First-principles data

DFT-PBEsol gives a 2D form of NbSeI₂ a calculated electronic band gap of 0.62 eV.
DFT (LDA) predicts that GeSi3O8 (space group C2) (-3% uniaxial strain along [001]) has an energy relative to the unstrained structure of 1.781 meV per atom and a uniaxial normal stress (compression negative) of -1.445 GPa.
PBE+D3(BJ) gives trigonal VSnS₄ (space group P3m1, #156) ((0001) plane strained biaxially by -1.5%) a calculated electronic band gap of 0.00 eV.
DFT-PBEsol gives tetragonal K₂Zn₆O₇ (space group P4₂/mnm, #136) ((100) biaxial strain, ε∥ = +1.5%, ε⊥ = 0) a CBM effective mass of 0.21 m_0.
DFT-PBEsol predicts that rhombohedral V₃Mo₂N₅ (space group R3̄m, #166) has a mass density of 7.620 g/cm3, a mean distance to the closest neighbouring atom of 2.057 Å, an a-axis lattice constant of 2.889 Å, a length of lattice vector c of 37.52 Å and an average V-site bond length (6 nearest neighbors) of 2.039 Å.
rVV10 predicts that ScVBr6 (space group P-31m) has a near-Fermi-level density of states (DOS, window half-width ≈ 0.2 eV) of 0.732 states/eV per atom, an electron spin polarization in an energy window around EF of 100 % and a maximum site-projected spin moment of 1.823 μB.
MACE-MPA-0 (machine-learned potential) predicts that monoclinic HfNbTi₂O₈ (space group P2, #3) has a G_Hill of 35.44 GPa, a VRH Young's modulus of 98.66 GPa, a Poisson's ratio (Hill) of 0.392, a polycrystalline longitudinal elastic wave velocity vl of 6.126 km s⁻¹, a shear sound speed (polycrystalline) of 2.582 km s⁻¹ and a Debye temperature from elastic constants of 370.8 K.
DFT-PBEsol gives monoclinic Hf₃NbN₄ (space group C2/m, #12) ((010) plane strained biaxially by +2.4%) a near-Fermi-level density of states (DOS, window half-width ≈ 0.2 eV) of 0.323 states/eV per atom and a mean in-plane stress (negative in compression) of 12.46 GPa.
PET-OMat-S (machine-learned potential) predicts that tetragonal Fe₂CoPd (space group P4/mmm, #123) ((001) plane strained biaxially by -3%) has an energy relative to the unstrained structure of 7.238 meV per atom and a mean in-plane stress (negative in compression) of -2.577 GPa.
When unstrained PbTe (NaCl-type, Fm-3m) is measured, the density is 8.219 g/cm³. DFT-PBE gives rock-salt PbTe (space group Fm-3m) (+1% uniaxial strain along [001]) a mass density of 7.798 g/cm3, a mean distance to the closest neighbouring atom of 3.280 Å, a shortest Pb–X distance (X in the first shell) of 3.280 Å, a longest Pb–neighbour distance in the first coordination sphere of 3.314 Å and an avg. transverse strain εT of -0.052 %.
MACE-MPA-0 (machine-learned potential) predicts that orthorhombic ZrRuCo₅Ge₆ (space group Cmm2, #35) (remark: without LO-TO splitting) has an ω_max(Γ) of 315 cm^-1.
Experimentally, GeF2 (P212121) has a formation enthalpy of -157.35 kcal/mol, or -2.2745 eV/atom (298 K). DFT (LDA) predicts that orthorhombic GeF₂ (space group P2₁2₁2₁, #19) has a formation energy from the elements of -2.23 eV/atom.
MACE-MPA-0 (machine-learned potential) gives tetragonal LaBiAl₂O₆ (space group P4/mmm, #123) a formation energy from the elements of -2.81 eV/atom.
PET-MAD-S 1.6 (machine-learned potential) predicts that hexagonal LaPtSb (space group P6̄m2, #187) has an atomic volume of 25.5 Å3/atom.
DFT-PBEsol gives tetragonal Na₃VO₄ (space group I4̄2m, #121) an atomic volume of 14.8 Å3/atom.
DFT-PBEsol predicts that tetragonal SrFeO₂ (space group P4/mmm, #123) has a net magnetization of 0.74 μB per atom.
PBE+D3(BJ) gives hexagonal KPb₂PCl₂ (space group P6̄m2, #187) (at 4 gigapascals) a minimum optical phonon frequency ω_min at the Γ point (imaginary modes negative) of 52.70 cm^-1.
Experimentally, unstrained MnSb (P63/mmc) has an ordered moment of 3.3 μB (powder, for Mn, 293 K, form factor extrapolated to H = 0, neutron diffraction). DFT-PBEsol predicts that NiAs-type MnSb (space group P63/mmc) (on the lattice of MnBi) has a near-Fermi-level density of states (DOS, window half-width ≈ 0.2 eV) of 0.546 states/eV per atom, an electron spin polarization in an energy window around EF of 3.89 % and a maximum site-projected spin moment of 3.406 μB.
rVV10 gives trigonal Ga₂NP (space group P3̄m1, #164) (at 1.5 gigapascals) a dilatation ΔV/V of -4.098 %.
DFT-PBE predicts that rhombohedral PtAuIn₂Ge₂ (space group R3̄m, #166) (under uniaxial strain of +1.6% in the [112̄0] direction, other dimensions fixed) has a mean distance to the closest neighbouring atom of 2.732 Å, a shortest In–X distance (X in the first shell) of 2.769 Å and a longest In–neighbour distance in the first coordination sphere of 3.546 Å.
PET-MAD-S 1.6 (machine-learned potential) gives Cs2TiF6 (space group P-3m1) a bulk modulus B0 of 28 GPa.
HSE06@PBE gives a 2D form of GeBi₂Te₄ (uniaxial strain of +1% in the sheet plane, transverse to the shortest primitive vector, no Poisson relaxation) (remark: doubtful) an electron affinity χ of 4.21 eV.
DFT (LDA) predicts that vacancy-ordered double perovskite Cs₂TeCl₆ (at 3 gigapascals) has a calculated direct band gap of 2.536 eV.
DFT-PBE predicts that monoclinic Ge₂SiN₄ (space group P2₁/m, #11) has an atomic volume of 12.1 Å3/atom.